Calculated properties

compound & system & functional & mean bond length d_Cl–Zn from the defect Cl to its 3 nearest Zn atoms (64-atom host supercell, 1×1×1 k-mesh) [Å] \\
\hline
ZnTe & complex formed by a Zn-site vacancy and a Cl-on-Te substitution, charge -1, C3v symmetry & PBEsol at r2SCAN's lattice & 2.564 \\